With r2SCAN meta-GGA, we obtain for monoclinic Li3NbS2Se2 in Cc (Cc order with 67% unlike pairs) a formation enthalpy of -1.26 eV/atom.
Calculations on Mo5Co in Cmmm with OFR2 (remark: doubtful: it includes the strain energy of another functional's geometry) yield a formation enthalpy of 0.12 eV/atom.
With RPA@r2SCAN, we obtain for cubic IrSn intermetallic in Pm-3m a formation enthalpy of 0.04 eV/atom.
With r2SCAN meta-GGA, we obtain for hexagonal Mn2Ir3Ge (manganese iridium germanide) in P6_3/mmc (remark: not the ground state) a formation enthalpy of -0.21 eV/atom.
Calculations on monoclinic Ag2CuAu9 intermetallic in C2/m with HSE06 hybrid DFT (remark: doubtful: it includes the strain energy of another functional's geometry) yield a formation enthalpy of -0.03 eV/atom.
With r2SCAN meta-GGA, we obtain for cubic AuCu2Al intermetallic in F-43m a formation enthalpy of -0.22 eV/atom.
With DFT (PBEsol), we obtain for tetragonal CaPdAl6 intermetallic in P4/mmm a formation enthalpy of -0.38 eV/atom.
Calculations on cubic Fe3As (iron arsenide) in Pm-3m with HSE06 hybrid DFT yield a formation enthalpy of -0.19 eV/atom.
With HSE06 hybrid DFT, we obtain for InAl3N3P in Cm a formation enthalpy of -0.66 eV/atom.
Calculations on tetragonal Li3TaSe4 (lithium tantalum selenide) in I-42m with DFT-LDA yield a formation enthalpy of -0.97 eV/atom.
Calculations on orthorhombic Fe3Ir13 intermetallic in Amm2 with HSE06 hybrid DFT yield a formation enthalpy of -0.10 eV/atom.
With HSE06 hybrid DFT, we obtain for rhombohedral Ti3Mo2 intermetallic in R-3m (remark: doubtful: it includes the strain energy of another functional's geometry) a formation enthalpy of -0.09 eV/atom.
With PET-OMat-S (machine-learned potential), we obtain for tetragonal SrEuAu4Sn4 intermetallic in P4mm a formation enthalpy of -0.58 eV/atom.
With optB86b-vdW, we obtain for orthorhombic Co2Sn3Pb intermetallic in Fmm2 a formation enthalpy of -0.01 eV/atom.
Calculations on orthorhombic TaSn2 intermetallic in Fddd with PET-OMAD-S (machine-learned potential) yield a formation enthalpy of -0.09 eV/atom.
With MACE-MPA-0 (machine-learned potential), we obtain for orthorhombic ScNbZr2Ti4As4 in Amm2 a formation enthalpy of -0.91 eV/atom.
With PET-OMat-S (machine-learned potential), we obtain for orthorhombic Cs2NiBi2 intermetallic in Cmcm a formation enthalpy of -0.20 eV/atom.
With r2SCAN+rVV10, we obtain for SiTe2 in Pa-3 a formation enthalpy of 0.23 eV/atom.
Calculations on orthorhombic Ni3AgCu2Al2 intermetallic in Pmmm with r2SCAN+rVV10 yield a formation enthalpy of -0.25 eV/atom.
With PET-OMat-S (machine-learned potential), we obtain for rhombohedral Re2CrMn3 intermetallic in R-3m a formation enthalpy of -0.13 eV/atom.
With optPBE-vdW, we obtain for Ni2AgAuSe8 in C2/m (remark: doubtful: it includes the strain energy of another functional's geometry) a formation enthalpy of -0.12 eV/atom.
With DFT (PBEsol), we obtain for tetragonal CrRh4NiAl2 intermetallic in P4/mmm a formation enthalpy of -0.50 eV/atom.
With r2SCAN meta-GGA, we obtain for rhombohedral MgAgCl3 (magnesium silver chloride) in R-3 a formation enthalpy of -1.52 eV/atom.
Calculations on SrMgCdSi2 in P42/mmc with DFT (PBEsol) yield a formation enthalpy of -0.32 eV/atom.
With MACE-MPA-0 (machine-learned potential), we obtain for tetragonal VIrCoGe (vanadium iridium cobalt germanide) in P4mm a formation enthalpy of -0.21 eV/atom.
Calculations on HgWO4 in I41/a with r2SCAN meta-GGA yield a formation enthalpy of -1.64 eV/atom. Measurements on HgWO4 (C2/c) find a formation enthalpy of -937 kJ/mol (298 K).
Calculations on orthorhombic Sn3CuO4 (tin copper oxide) in Amm2 with rVV10 yield a formation enthalpy of -1.19 eV/atom.
Calculations on rhombohedral TlCu2InCl6 (thallium copper indium chloride) in R-3 with HSE06 hybrid DFT yield a formation enthalpy of -0.96 eV/atom.
With DFT (PBEsol), we obtain for CaZnO2 in Pmmn a formation enthalpy of -2.16 eV/atom.
Calculations on orthorhombic ScSCl in Pmmn with PET-OMAD-S+D3(BJ) (machine-learned potential) yield a formation enthalpy of -2.17 eV/atom.
With PET-OMAD-S (machine-learned potential), we obtain for cubic indium bismuthide in Fm-3m a formation enthalpy of 0.05 eV/atom.
With DFT (PBEsol), we obtain for Ta5NbSi4 in P4/m a formation enthalpy of -0.62 eV/atom.